Simulation summary

| formula | case | theory | remark | highest thermodynamically stable charge state [e] |
|---|---|---|---|---|
| rhombohedral perovskite AlLaO$_{3}$ | complex formed by Ca incorporated on the La sublattice and Sr incorporated on the La sublattice (Ca$_\text{La}$–Sr$_\text{La}$) | HSE06 | the host may rearrange around Ca_La–Sr_La(+1); a lower state of Ca_La–Sr_La(+1) may be missing; shallow levels aren't counted | 1 |